DFT results

Sr₄SnO₆ [Cmce, orthorhombic] by r2SCAN -> shear modulus 57 GPa, Young modulus 146 GPa
Ba₂₄CuSn₇O₄₀ [I-4, tetragonal] by r2SCAN -> shear modulus 26 GPa, Young modulus 66 GPa
Ti₄TaMo [C2/m, monoclinic] by r2SCAN -> shear modulus 53 GPa, Young modulus 142 GPa
La₅Mo₂O₁₂ [C2/m, monoclinic] by r2SCAN -> shear modulus 58 GPa, Young modulus 154 GPa
Ba₂Ru₃O₈ [C2/m, monoclinic] by r2SCAN -> shear modulus 31 GPa, Young modulus 86 GPa
monoclinic Tm₂(CN₂)₃ by r2SCAN+rVV10 -> shear modulus 53 GPa, Young modulus 139 GPa
YGe₂ [Cmmm, orthorhombic] by r2SCAN -> shear modulus 42 GPa, Young modulus 107 GPa
tetradymite-type Sb₂Te₂Se by r2SCAN+rVV10 -> shear modulus 20 GPa, Young modulus 49 GPa
Hg₃BeSe₄ [I-42m, tetragonal] by r2SCAN+rVV10 -> shear modulus 19 GPa, Young modulus 51 GPa
colquiriite-type LiCaGaF₆ by r2SCAN+rVV10 -> shear modulus 36 GPa, Young modulus 92 GPa
Ca₂Au₂Bi [P4/mbm, tetragonal] by r2SCAN+rVV10 -> shear modulus 23 GPa, Young modulus 60 GPa
Co₂GaSn [Fm-3m, cubic] by r2SCAN -> shear modulus 56 GPa, Young modulus 151 GPa
Ti2CuSb3 [P-4m2] by PBEsol -> shear modulus 58 GPa, Young modulus 147 GPa
Sc₂Ag₂Zn₁₅ [R-3m, rhombohedral] by r2SCAN -> shear modulus 45 GPa, Young modulus 118 GPa
Na₂Pb₃Br₈ [R-3m, rhombohedral] by r2SCAN+rVV10 -> shear modulus 4 GPa, Young modulus 11 GPa
Ag₂ZnSnTe₂Se₂ [C2, monoclinic] by r2SCAN+rVV10 -> shear modulus 14 GPa, Young modulus 39 GPa
matlockite-type CaClF by r2SCAN+rVV10 -> shear modulus 33 GPa, Young modulus 84 GPa
Sc₆N₅ [C2/m, monoclinic] by r2SCAN -> shear modulus 137 GPa, Young modulus 325 GPa
CdGa₂S₄ [C2/m, monoclinic] by r2SCAN -> shear modulus 16.5 GPa, Young modulus 41.6 GPa
wolframite InTaO4 [P2/c] by r2SCAN+rVV10 -> shear modulus 77 GPa, Young modulus 203 GPa
AcPdSi₃ [I4mm, tetragonal] by r2SCAN -> shear modulus 60 GPa, Young modulus 152 GPa
Tl₂Cu₂ZrTe₄ [C2/m, monoclinic] by r2SCAN+rVV10 -> shear modulus 19 GPa, Young modulus 49 GPa
Ag₈Zn₄In [C2/m, monoclinic] by r2SCAN -> shear modulus 21 GPa, Young modulus 58 GPa
Li₅Ga₄ [P-3m1, trigonal] by r2SCAN -> shear modulus 43 GPa, Young modulus 98 GPa
Gd2Ru2O7 [Fd-3m] by r2SCAN -> shear modulus 92 GPa, Young modulus 240 GPa
In₂(CN₂)₃ [R-3c, rhombohedral] by r2SCAN -> shear modulus 31 GPa, Young modulus 82 GPa
FeB [Cmcm, orthorhombic] by r2SCAN -> shear modulus 180 GPa, Young modulus 437 GPa [expt.: FeB (orthorhombic, Pnma): Young's modulus = 600 GPa]
Mn₅Ga₂Si [I4/mmm, tetragonal] by r2SCAN -> shear modulus 85 GPa, Young modulus 209 GPa
Sr₃SbBO₃ [P6₃/mmc, hexagonal] by r2SCAN+rVV10 -> shear modulus 40 GPa, Young modulus 98 GPa
Sc₂GeTe [R-3m, rhombohedral] by r2SCAN+rVV10 -> shear modulus 47 GPa, Young modulus 115 GPa
VCuAl₂ [P4/mmm, tetragonal] by r2SCAN -> shear modulus 75 GPa, Young modulus 191 GPa
Y3NiZn3Ge2 [P-62m] by r2SCAN -> shear modulus 54 GPa, Young modulus 135 GPa